At the DD-r2SCAN level, an O interstitial in monoclinic gallium oxide (net magnetization 0 μB (q = 0), 1 μB (q = -1), metastable geometry for q = 0) (remark: a lower electronic state was found; one charge is never the lowest (negative U); the host also self-traps holes; such values missed their lab check) shows an Eem for hole capture at q = -1 (vertical, if radiative) of 1.11 eV.

According to PBEsol ΔSCF on r2SCAN+rVV10 geometries, a C atom (in C2H6Al; bonded to 3 H and Al; C-Al 1.98 Å) of the adsorbed product of the step AlMe3 → AlMe2* + Me* on bare (110) face of InP (adsorbed at an areal density of 0.68/nm²) (remark: its lab check passed, but had no case like this; the product may have lower forms) has a C 1s core-level binding energy (CLBE, from the surface's pre-adsorption vacuum level, aligned to one measured peak) of 288.54 eV.

According to PBEsol on HSE06 geometries, the Si–Ti complex (Si_N–Ti_Si) in β-silicon nitride (charge +2, spin 3/2, on the N site with 3 Si at a mean 1.74 Å, about Cs symmetry, nucleus: Si with 3 N at 1.73 to 1.76 Å, 2.56 Å from the atom with the most spin, mean of 2 alike) (remark: the ground state is unsure) has an atomic spin population (Voronoi partitioning) of 0.170 electrons.

At the rev-vdW-DF2//r2SCAN+rVV10 level, the reaction O-GaEt2* + N2H4 → O-GaEt(NHNH2)* + C2H6 (co-reactant's ligand exchange; following O-H* + GaEt3 → O-GaEt2* + C2H6; the grafted Ga is bonded to one O and one OH of the surface) on α-cristobalite SiO₂(101) slab with 4.9 single Si–OH groups per square nanometer of surface (slab area 1.63 nm² per cell) (remark: not checked against measurements; includes a rearrangement of the surface) shows a pre-reaction adsorption energy (negative = energetically favorable) of -1.08 eV.

At the RPBE on r2SCAN geometries level, a substitutional Si impurity at the N site in hexagonal N₆Ta₅ [P6₃/mcm] (remark: not checked against measurements) shows a heat of solution of silicon (references: bulk Si, N₂) of 3.86 eV.

According to r²SCAN, a regular Si-Ge bond near the interface of SiO2 on Ge(001) (0.2 Å into the amorphous SiO2 from interface 2, total charge +1, reaction: Si-H-Ge → Si-Ge + H on a nearby anion) (remark: one path at one site in one model; an end point may not be fully relaxed; more than one step, with one saddle converged; the path dips below its end; the products have a lower arrangement; not checked against measurements) has an Ea,rev of 0.64 eV.

At the r2SCAN on r2SCAN+rVV10 geometries level, a surface Hf atom (bonded to 5 O and N, and to S of the adsorbate; 1.3 Å below the adsorbate-free surface's top heavy atom) beside intact adsorbed H2S on aminated monoclinic HfO2(001), with 3.8 bridging NH2 and 3.8 bridging OH per nm² (coverage 0.95 per nm²) (remark: the surface is metastable, as it has a lower form) shows a ground-state Bader charge of Hf of 2.58 e and a Bader charge of Hf with the core hole (hole charge included) of 2.69 e.

According to r²SCAN, the (110) surface of RhSi [P213] (B20 structure, 16.6 Å slab, relaxed in the 1×1 cell, cut between atomic planes 0.44 Å apart, with Si outermost on both sides) has a workfunction of 5.06 eV.

According to PBEsol on r2SCAN+rVV10 geometries, a shorted capacitor of polar (Pca21) ZrO2 (001) between W(110) electrodes (8 cation planes thick, bcc W strained to fit the film, abrupt single-domain model, polarization counted from cubic fluorite, polarized from bottom to top, with one O moved from the film's outermost layer into the electrode at the top interface, one per 80 Å², neutral cell) (remark: the same calculation in r2SCAN+rVV10 missed its lab check) has an energy cost of moving the O atom from the film into the electrode of 2.87 eV.

At the RPBE//r2SCAN+rVV10 level, Rh(111) + 4.0 S/nm² (adsorbed on the bare surface) (0.75 nm^2 surface supercell) (remark: r2SCAN+rVV10 missed its lab check on level shifts; r2SCAN+rVV10's magnetism here may be an artefact) shows an electronic work function of 5.04 eV and a work function shift with respect to the unmodified surface of 0.05 eV.

According to harmonic transition-state theory on rev-vdW-DF2, the reaction IrCl(CO)3* → Ir(CO)3* + Cl* on Si-terminated IrSi(011) (axes b < a < c) precovered with 7.6 Cl per nm² (cell cross-section 1.57 nm^2) (remark: this method missed its lab check on clean surfaces' barriers; a bond is so stretched that an adsorbate may be little more than its pieces; the layer rearranges into a higher form than its reference, and a lower one may exist; an adsorbed state may be short-lived; it may split as it lands; the barrier may be far too high, as the path may not begin at the reactant's lowest pose; may be too fast, as any rise to the separated fragments isn't counted) has a log10 of the forward rate coefficient in s⁻¹ at 200 °C of 3.7, a log10 of the forward rate coefficient in s⁻¹ at 300 °C of 5.2 and a log10 of the forward rate coefficient in s⁻¹ at 400 °C of 6.3.

According to r²SCAN, an Zn atom dissolved interstitially in amorphous Y₂O₃ (q = +2, EF = Eg/2 above the VBM, average of the lowest-energy sites of all cells) (remark: not checked against measurements; a learned potential made the glass; the glass settled further in some cells) has a solution energy with respect to elemental bulk Zn of -0.78 eV and a solution energy referenced to the isolated Zn atom of -2.26 eV.

At the r2SCAN+rVV10 level, a neutral In atom on Ga's site in clean GaAs(110) under −3.0% biaxial strain (periodic surface cell, 1.27 nm²) shows a mean bond distance from In in the top atomic layer to neighbouring host atoms of 2.56 Å, an average indium–host bond length (indium in the second atomic layer) of 2.60 Å, a mean In–host bond distance with In in the 3rd atomic layer of 2.56 Å, an average bond length between In and its host neighbors in the fourth atomic layer of 2.56 Å and a mean bond length ⟨d(In–host)⟩ for In at a site in the 6th atomic layer of 2.55 Å.

According to RPBE//rev-vdW-DF2, NH3 adsorbed on Ru(10-15) precovered with 1.8 acac per nm² (1.69 nm² cell, acac: acetylacetonate) (remark: the same calculation in rev-vdW-DF2 missed its lab check on clean surfaces; the clean surface's cell may differ in width) has a ΔE_ads relative to the clean surface (positive = weaker adsorption) of -0.01 eV.

According to ωB97M-V/SMD//B3LYP-D4, the fourth transition state in the aqueous cleavage of the Si-N bond of Si(NH2)(OH)2-NHSiH3 (a cluster model of silicon nitride) by HF with H3PO4 (3 further explicit waters, etchant at 1 mol/L, its parts already together, associative path; at this point: 3 H transfers) has a bond order (Wiberg) of the Si–N linkage to the departing fragment of 0.46, an IAO charge on the central Si atom of 1.84 e and an IAO partial charge of the leaving nitrogen atom of -0.93 e.

At the PBEsol ΔSCF on HSE06 geometries level, a Hf atom (bonded to 6 O at 1.94 to 2.23 Å; 4.2 Å from the defect's centre; 1.1 Å into the amorphous HfO2 from the interface) at interstitial O (charge -2; 1.4 Å into the amorphous SiO2 from the interface) in a stack of a-HfO₂/a-SiO₂ stack (remark: atoms' shifts narrowly missed their lab check; one small model of the interface; includes a wider rearrangement of the stack; a lower structure may be missing; the frozen core made Hf's shifts 21% too large in test molecules) shows a hafnium 4f binding energy minus its average over the interior of the amorphous HfO₂ lacking the defect of -0.52 eV, a ΔE_init(Hf 4f) relative to the mean binding energy inside defect-free a-HfO₂ of -0.71 eV and a screening contribution to the Hf 4f binding-energy shift with respect to the average inside the a-HfO₂ without the defect of 0.19 eV.

At the RPBE//rev-vdW-DF2 level, the reaction Ir(C2H4)2(acac)* → Ir(C2H4)2* + acac* on Ir(211) precovered with 4.4 Al per nm² (1.82 nm² cell, acac: acetylacetonate) (remark: the barrier may be far too high, as the path may not begin at the reactant's lowest pose; no saddle was found on the path) shows an apparent barrier along the proposed path, referenced to the gas-phase reactant of -0.75 eV.

At the r²SCAN level, an O atom (bonded to 3 In at 2.04 to 2.10 Å) in amorphous ternary oxide containing indium and gallium in a mole ratio of 1 to 1 (pristine structure from quench run 7) (remark: such values missed their lab check; a learned potential made the glass) shows a ¹⁷O QCC (C_Q) of 5.02 MHz and a ηQ of 0.53.

According to r2SCAN+rVV10, a free-standing (-111) film of 6 cation layers cut from monoclinic (P21/c) HfO2 (with 2 H2O taken up on each face, doped with 1 Al for Hf and 1 interstitial H per 44 Å² cell, dopants in the outermost cation layer) (remark: not checked against measurements) has a mean doping-induced bond-vector change in cation layer 1 from the dopant-side face of 0.30 Å, a mean doping-induced bond-vector change in cation layer 2 from the dopant-side face of 0.04 Å, a mean doping-induced bond-vector change in cation layer 3 from the dopant-side face of 0.01 Å, a mean doping-induced bond-vector change in cation layer 4 from the dopant-side face of 0.01 Å, a mean doping-induced bond-vector change in cation layer 5 from the dopant-side face of 0.00 Å and a mean doping-induced bond-vector change in cation layer 6 from the dopant-side face of 0.00 Å.

At the HSE06 ΔSCF on r2SCAN+rVV10 geometries level, a Cl atom (bonded to Si of the surface) of reacted HCl (split into Cl (on Si) and H (on C)) on bare 4H-SiC(11-20) (coverage 0.93 per nm²) (remark: not checked against measurements; other products may be lower) shows a ΔBE(Cl 2p3/2) vs. Cl bonded to H in HCl(g) of -3.38 eV.

According to r2SCAN molecular dynamics, one impact of a neutral 35 eV Ar atom on bare amorphous InGaZnO4 (incident along the normal, on a line that passes 0.86 Å from O 2.0 Å below the top and 1.02 Å from Zn 2.0 Å below the top, slab at 0 K, depths below the host's highest atom, negative above it) (remark: one trajectory, not a mean; a learned potential made the glass) has a projectile depth after 34.2 fs of 1.33 Å, a projectile depth after 54.8 fs of 1.19 Å, a projectile depth after 112 fs of 0.26 Å, a projectile depth after 144.1 fs of -0.30 Å, a projectile depth after 174.1 fs of -0.85 Å and a projectile depth after 232.9 fs of -1.93 Å.

According to ωB97X-D3(BJ), the reactant complex of the gas-phase ligand exchange Cu(dmap)2 + Al(CH3)3 → Cu(dmap)(CH3) + Al(dmap)(CH3)2 (doublet; dmap: 1-dimethylamino-2-propoxide) has an entropy relative to the separated reactants at 298 K and 1 bar of -199.5 J/(mol K), a net Hirshfeld charge on the first reactant moiety of 0.38 e and an α minus β electron population on the first reactant's atoms of 1.00.

At the B2GP-PLYP-D3(BJ)//ωB97X-D3(BJ) level, dissociative electron attachment to gas-phase MoO₂Cl₂(THF) yielding Cl and MoO₂Cl(THF)⁻ as a loosely bound ion–neutral complex (thf: tetrahydrofuran) (remark: not checked against measurements; a ground state's spin is unsure) shows a thermochemical threshold at 0 K of 2.40 eV.

At the rev-vdW-DF2 level, the band of the bend of CH bonded to two C (the 6th highest in wavenumber of 6 such; 2 modes per cell) at the reacting site after the step RuCp2 → Ru(C5H5)* + C5H5* on clean Al(111) surface (supercell cross-section 1.1 nm²) (remark: not checked against measurements; the product may have lower forms) shows an absolute IR intensity A per cell (E-field perpendicular to the surface) of 32 km/mol.